Formula; Symmetry; Functional; Closest Ga–Ga contact distance [angstrom]; Minimum yttrium–gallium bond distance d_min [angstrom]
YGa₅; Cmmm; r2SCAN meta-GGA; 2.65; 3.04